Computed values

1. MgCd2Se3 (space group Cc): DFT (r2SCAN) ΔEf -1.00 eV/atom
2. Mg3TcN4 (space group Pmn2_1): DFT (r2SCAN) ΔEf -0.73 eV/atom
3. CaB2C6 (space group Fmm2): DFT (r2SCAN) ΔEf -0.21 eV/atom
4. Zr5Te6 (space group P-3m1): DFT (r2SCAN) ΔEf -1.03 eV/atom